{"formula": "baddeleyite (O2Zr)", "case": "C-C pair (CO–CO), charge -1, spin 1/2, on the O site with 4 Zr at a mean 2.21 Å and the O site with 3 Zr at a mean 2.09 Å, about C1 symmetry, nucleus: Zr with 6 O at 2.11 to 2.21 Å and 1 C at 2.41 Å, 2.95 Å from the atom with the most spin", "xc": "HSE06", "remark": "hardly checked against measurements for such a metal; this charge is never the stable one; the orbital term is left out, and may be large; the isotropic part lacks core polarization", "⁹¹Zr dipolar hyperfine term T (A∥ = a_iso + 2T) [MHz]": -6.28}
{"formula": "HfZrO4", "sg": "Pc", "case": "Au on Hf's site, polar orthorhombic phase, Hf and Zr in alternate (001) planes, charge 0, spin 1/2, about C1 symmetry, nucleus: Zr with 7 O at 2.02 to 2.26 Å, 2.13 Å from the atom with the most spin", "xc": "DD-PBE0 on HSE06 geometries", "remark": "hardly checked against measurements for such a metal; the isotropic part lacks core polarization", "⁹¹Zr dipolar hyperfine term T (A∥ = a_iso + 2T) [MHz]": 0.22}